Simulation summary

gaseous RhCp(CO)(OH2)⁻, doublet, in loosely held pieces, anion of: aqua(carbonyl)(cyclopentadienyl)rhodium by ωB97X-D3(BJ) => Hirshfeld charge of the rhodium atom 0.06 e, Hirshfeld spin population ρ_spin(Rh) 0.76
Ti in place of one Si atom 3.0 Å below the Co/Si-terminated CoSi(100) surface by rev-vdW-DF2 (remark: this method missed its lab check on pure metals) => energy of segregation from the corresponding site 4.4 Å deep to this site (negative if favorable) -0.02 eV
the gas-phase reaction SiCl3OC(CH3)(CHC(CH3)(O)) → CH3CCC(CH3)O + SiCl3OH by PBE0-D3(BJ) (remark: the same calculation in ωB97M-V missed its lab check on main-group barriers) => activation enthalpy of an individual reaction step at 298 K 317.2 kJ mol⁻¹, entropy of activation at 298 K and 1 bar for a single step 39 J/(mol K)
thermal ALD of Mo3Si on Si-terminated Mo3Si(110) using MoBr4, Si2Cl6 and H2 in sequence, doses: 10 Pa for 2 s then 100 Pa for 10 s then 100 Pa for 10 s, with 5 s purges by a mean-field microkinetic model on RPBE//rev-vdW-DF2 (worse than guessing on published processes) (remark: this model missed its lab check; growth from the precursor alone may be false; etching; that may be false, as this functional puts deposition too far uphill; etching may be this functional's error) => net Mo deposition per ALD cycle at 400 °C -0.63 atoms/nm², net Si deposition per ALD cycle at 400 °C -0.21 atoms/nm²
gas-phase reaction NbF3 → NbF2 + F by a collision-limit estimate on ωB97M(2)//PBE0-D3(BJ) (remark: not checked against measurements; a ground state's spin is unsure) => common logarithm of an upper bound on the high-pressure-limit rate constant in s⁻¹ at 200 °C -44.2, common logarithm of an upper bound on the high-pressure-limit rate constant in s⁻¹ at 300 °C -33.7, common logarithm of an upper bound on the high-pressure-limit rate constant in s⁻¹ at 400 °C -26.3
α-cristobalite SiO2(101) slab with single (Q3) silanols at a coverage of 4.9 nm⁻², C atom (in C6H19N3Sb; bonded to 3 H and N; C-N 1.45 Å; one of 4 alike) of reacted Sb(NMe2)3 (turned into C6H19N3Sb (with H from the slab, on O)), coverage 0.61 × 10¹⁴ cm⁻² by r2SCAN ΔSCF on r2SCAN+rVV10 geometries (remark: its lab check passed, but had no case like this; other products may be lower; less sure, as electrons probably drifted into a level that the hole pulls down) => C 1s XPS peak position on a binding-energy scale zeroed at the adsorbate-free surface's vacuum level and calibrated with one measured line 291.29 eV
O(Hf)3 dangling-bond defect near the a-HfO2/ML-WS2 interface, 1.4 Å into the amorphous HfO2 from interface 2, total charge 0, reaction: O-H + H′2 → O-H′ + HH′ by HSE06+D3(BJ) + transition-state theory with a kT/h prefactor (remark: one path at one site in one model; not checked against measurements) => log10(k_f/s⁻¹) with zero-point energy correction at 125 °C 0.7, log10(k_f/s⁻¹) with zero-point energy correction at 400 °C 5.9, log10 of the reverse-reaction rate per second with zero-point vibrational energy correction, 125 °C 0.7, log10 of the reverse-reaction rate per second with zero-point vibrational energy correction, 400 °C 5.9
the aqueous reaction H2O + GeHF2(SiH3) → H2 + GeF2(OH)(SiH3), undissociated molecules at 1 mol/L in pure water, no explicit solvent by ωB97M-V/C-PCM//B3LYP-D4 (remark: checked against only a few measurements) => change in Gibbs energy on reaction at 25 °C -31.6 kJ mol⁻¹
SiFI adsorbed on Si-terminated tetragonal WSi2(112) by rev-vdW-DF2 (remark: this method missed its lab check) => energy of formation from HF(g), SiH4(g), HI(g) and H2(g) -2.71 eV
free-standing (10-10) film of 2 cation layers cut from hexagonal (P-3m1) La2O3, Miller indices referred to a 3.9 × 3.9 × 6.1 Å cell, clean surface by one-shot HSE06 on r2SCAN+rVV10 orbitals and geometries (remark: this method missed its lab check; it may have no barrier to the lower form; only metastable; the k-mesh can miss a band edge) => ionisation potential from the bulk valence band maximum averaged over the two faces 6.64 eV
amorphous indium gallium zinc oxide with an atomic ratio of In:Ga:Zn = 1:1:2, O atom (bonded to 2 In and 1 Zn; 3.57 Å from the defect) at interstitial H (charge +1; as a hydroxyl; nearest metals In at 2.5 Å, In at 2.6 Å, Zn at 2.7 Å, In at 2.8 Å and Zn at 2.8 Å) by LAK on r2SCAN geometries (remark: such values missed their lab check; a learned potential made the glass) => ¹⁷O quadrupolar coupling constant C_Q 5.76 MHz
surface reaction CH2CHCHCHCHCHCC* + O* ⟶ CHCHCHCHCHCHCC* + OH* on the Cu(111) slab by rev-vdW-DF2 (remark: not checked against measurements) => reaction energy with each species adsorbed separately 0.05 eV
Cl interstitial in amorphous In-Ga-O (In:Ga = 3:1), electron chemical potential at the CBM, ½Cl2 as the reservoir by DD-PBE0 (remark: a learned potential made the glass; not checked against measurements) => site-to-site variation (standard deviation) of ΔH_f for the defect with charge -1 0.28 eV
amorphous indium gallium zinc oxide with an atomic ratio of In:Ga:Zn = 4:2:3, H that isn't a hydroxyl's at interstitial H (charge 0; with a neutral H atom or a hole on O) by HSE06 on r2SCAN geometries (remark: a learned potential made the glass; such forms are almost never the stable ones; most sites ionize in HSE06) => ¹H isotropic hyperfine coupling a_iso averaged over 4 sites 905 MHz, minimum isotropic ¹H HFCC across 4 sites 691 MHz, highest ¹H isotropic hyperfine coupling A_iso among 4 sites 1035 MHz, 1σ width of the distribution of ¹H isotropic hyperfine couplings over 4 sites 149 MHz
gas-phase dissociative electron attachment e⁻ + MoCpF → MoCp⁻ + F by PBE0-D3(BJ)//ωB97X-D3(BJ) (remark: not checked against measurements) => thermodynamic energy threshold E_thr at 0 K 5.41 eV
reaction Ni(Me-amd)2* → Ni(Me-amd)* + Me-amd* on Ni-terminated δ-Ni2Si(100) (axes b < a < c) precovered with 6.4 CH3 per nm², 1.57 nm² cell, Me-amd: N,N'-dimethylacetamidinate by harmonic transition-state theory on RPBE//rev-vdW-DF2 (remark: the surface itself rearranges; the layer rearranges into a higher form than its reference, and a lower one may exist; the barrier may be too high, as the path starts above the reactants' lowest state; the saddle has no imaginary mode on a rigid slab; DFT didn't follow the whole path; the saddle is mainly another motion than the bond's breaking; may be too fast, as any rise to the separated fragments isn't counted; the reactant is unbound in this method, so this means little) => log10(k_f/s⁻¹) at 200 °C 3.0, log10(k_f/s⁻¹) at 300 °C 4.6, log10(k_f/s⁻¹) at 400 °C 5.7
conversion of surface-bound cyclo[C(CHCH2)CHCHCHCHCH] to cyclo[C(CHCH)CHCHCHCHCH] by O adatoms, with OH* as co-product, on Ru(10-15) by harmonic transition-state theory on r2SCAN+rVV10//rev-vdW-DF2 (remark: the same calculation in rev-vdW-DF2 missed its lab check on barriers) => log10 k_fwd (s⁻¹ per site, unit coverages) at 200 °C -3.3, log10 k_fwd (s⁻¹ per site, unit coverages) at 300 °C -0.6, log10 k_fwd (s⁻¹ per site, unit coverages) at 400 °C 1.4, log10 of the reverse reaction rate per site in s⁻¹ at unit coverages and 300 °C 1.2
isolated system of one neutral neon atom and one neutral palladium atom, lowest state found, impact parameter b = 0, vs. E_cm by scalar-relativistic CCSD(T) (remark: not checked against measurements) => apsis of the collision at 1000 eV 0.4846 Å, apsis of the collision at 3000 eV 0.3178 Å
bare Mo(110) vs. a-SiO2 (4.1 OH/nm²), initial uptake of MoCl5 after the inhibitor butanal (100 Pa; a full layer wherever it stays), precursor partial pressure 10 Pa by transition-state theory on optB88-vdW//r2SCAN+rVV10 (no better than guessing on published processes) (remark: r2SCAN+rVV10 missed its lab check on sticking probabilities; first steps on ideal surfaces, not a film's selectivity; one patch of a glass that a learned potential made; the limits are for a further step that takes 1 s or no time; the slab has a lower form; this approach missed its lab check on selectivity; uptake on Mo(110) is rough; uptake on SiO2 may be too low) => lower bound on log10 of the ratio of uptake rates, Mo(110) to SiO2, at 250 °C -3.0, lower bound on log10 of the ratio of uptake rates, Mo(110) to SiO2, at 400 °C -6.0, lower bound on log10 of the ratio of uptake rates, Mo(110) to SiO2, at 550 °C -7.5, upper bound on log10 of the uptake-rate ratio, Mo(110) to SiO2, at 250 °C 0.0, upper bound on log10 of the uptake-rate ratio, Mo(110) to SiO2, at 400 °C -1.5, upper bound on log10 of the uptake-rate ratio, Mo(110) to SiO2, at 550 °C -1.4
H_ad–Re_W complex, free-standing 2H-phase WSe2 single layer by HSE06 (remark: the same atoms are lower as another defect; such sites, shapes and spins missed their lab check) => net spin magnetic moment (q = +2) 0.0 Bohr magnetons, Re–Se bond length to the nearest neighbor (q = +2) 2.48 Å, Bader (QTAIM) charge of the Re atom, q = +2 0.66 e, H–Se bond length to the nearest neighbor (q = +2) 1.71 Å, z(H) − z(outer atomic plane), charge state q = +2 0.15 Å, Bader (QTAIM) charge of the H atom, q = +2 -0.07 e
bare Si(100) in the p(2×2) buckled-dimer reconstruction, Zr atom (bonded to 3 N and 5 C, and to Si of the surface) of intact adsorbed ZrCp(NMe2)3, coverage 0.85 × 10¹⁴ cm⁻² by HSE06 ΔSCF on r2SCAN+rVV10 geometries (remark: its lab check passed, but had no case like this; partly dissociated, with a bond stretched by over 18%; its calibration, in a metal, may not carry over; less sure, as electrons probably drifted into a level that the hole pulls down; less sure for a transition metal in a compound) => Zr 3d5/2 XPS peak position on a binding-energy scale zeroed at the adsorbate-free surface's vacuum level and calibrated with one measured line 186.25 eV
N2H4* + F* → NH2NH* + HF* on Mo(110) predosed to 10.7 F per nm², supercell area of 1.12 nm² by harmonic transition-state theory on optB88-vdW//rev-vdW-DF2 (remark: the same calculation in rev-vdW-DF2 missed its lab check on clean surfaces' barriers; an adsorbed state may be short-lived; the layer has a lower arrangement that the search missed; the layer rearranges into a higher form than its reference, and a lower one may exist) => log10 of the reverse reaction rate per site in s⁻¹ at unit coverages and 300 °C 6.3
am-InGaZnO4, Ga atom (bonded to 5 O; 3.17 Å from the defect) at interstitial H (charge -1; as a hydroxyl; nearest metals In at 2.4 Å, Zn at 2.5 Å, Ga at 2.6 Å, Zn at 2.9 Å and In at 3.0 Å) by r2SCAN (remark: not checked against measurements; a learned potential made the glass; the structure isn't a minimum in HSE06; it may ionize in a larger cell; metals trap two of the electrons, and in HSE06 such forms are almost never as stable as charge +1; without the cell's charged background, about 0.2 eV higher per unit of positive charge; with the core hole its sign may differ) => initial-state ΔBE(Ga 1s) vs. the Ga mean in the defect-free film -0.23 eV, initial-state ΔBE(Ga 1s) vs. the same atom without the defect 0.08 eV
1,3-dimethylimidazol-2-ylidene adsorbed on hydroxylated anatase TiO2(001), with 4.7 terminal OH per nm², molecularly adsorbed at 0.78 per nm² by HSE06-D3//r2SCAN+rVV10 (remark: not checked against measurements; the real surface's reconstruction is left out; at best metastable, as a reacted form is lower in r2SCAN+rVV10) => electronic adsorption energy ΔE_ads, exothermic negative -1.62 eV
shorted BaTiO3-based FeCAP (P4mm phase, (001) orientation) with Pt(001) electrodes, 13 cation planes thick, ending in TiO2, fcc Pt strained to fit the film, abrupt single-domain model, planes counted from the interface that the polarization points away from by r2SCAN+rVV10 (remark: not checked against measurements) => N(E_F) in cation plane 7 0.031 per eV per cation, N(E_F) in cation plane 8 0.00086 per eV per cation, N(E_F) in cation plane 9 0.11 per eV per cation, N(E_F) in cation plane 10 0.0021 per eV per cation, N(E_F) in cation plane 11 0.20 per eV per cation, N(E_F) in cation plane 12 0.013 per eV per cation
the gas-phase dissociation ReO3Br⁺ → ReO2Br⁺ + O by ωB97M-V//ωB97X-D3(BJ) (remark: not checked against measurements) => dissociation energy D_0 3.63 eV
monoclinic HfO2 (P21/c), V on Hf's site, charge +1, no free-carrier scattering, 1e20 defects/cm³, 300 K, relaxation-time approximation by HSE06 (partly with r2SCAN force constants) + T-matrix and Boltzmann transport (remark: the same calculation in r2SCAN missed its lab check on dopants that give free carriers; the defect's scattering is probably a little low; the host's anharmonic force constants fit less well than usual) => phonon frequency at 50% thermal conductivity accumulation 2.2 THz, phonon mean free path at 50% cumulative thermal conductivity 25 nm
reaction in which H3PO4 cleaves the Hf–N bond of Hf(OH)3-NHHf(OH)3, a model fragment of an oxidised hafnium nitride surface, in an aqueous medium, 3 additional explicit H₂O, etchant at 1 mol L⁻¹, path starting with binding of the new group at the metal center by r2SCAN-D4/SMD//B3LYP-D4 (remark: this method missed its lab check; no saddle was found, so a constrained structure stands in for it; includes the metal's uptake of water; the metal may hold too few waters; forms with a further bridge, which can be much lower, were left out) => ΔG‡(TS2) with respect to the separated reactants for Hf–N bond scission at 25 °C -135.8 kJ mol⁻¹
gaseous InCl2(dmae), name: dichloro(2-dimethylaminoethoxo)indium by ωB97X-D3(BJ) => min ∠Cl-In-O 118 deg, largest Cl–In–O bond angle 120 deg, N–In–O angle 84 deg
bare W(110), reaction TaCl5 → TaCl4* + Cl* at a full inhibitor layer of butanethiol (bound by BuSH → C4H9* + S* + ½ H2; 2.7 per nm²), less one molecule per cell,, 1.48 nm² cell by r2SCAN+rVV10 (remark: not checked against measurements; an unconfirmed saddle; the inhibitors move aside, over an unknown barrier) => apparent barrier (transition state vs. separated reactants) -3.09 eV, E_TS − E_IS, with the adsorbed state as initial state (IS) 0.32 eV
amorphous InZnO_x (In/Zn = 1/1), O atom (neighbours Zn at 1.92 Å (which has 4 O), In at 2.18 Å (6 O), In at 2.23 Å (5 O), In at 2.38 Å (3 O); 3.76 Å from the defect) at an O vacancy (charge 0; the missing O was bonded to 2 In and 1 Zn; nearest metals In at 1.7 Å, Zn at 2.0 Å, In at 2.2 Å, In at 3.1 Å and Zn at 3.8 Å) by HSE06 ΔSCF on r2SCAN geometries (remark: not checked against measurements; a learned potential made the glass) => oxygen 1s core-level binding energy minus its mean value in the film without defects 0.03 eV
isolated system of one neutral germanium atom and one neutral iridium atom, lowest state found, referenced to the free atoms by scalar-relativistic LDA (remark: not checked against measurements) => interatomic potential energy U(r) at r = 0.35 Å 8470.6 eV, interatomic potential energy U(r) at r = 0.4 Å 5776.5 eV, interatomic potential energy U(r) at r = 0.45 Å 4070.1 eV, interatomic potential energy U(r) at r = 0.5 Å 2918.2 eV, interatomic potential energy U(r) at r = 0.6 Å 1522.9 eV, interatomic potential energy U(r) at r = 0.7 Å 838.0 eV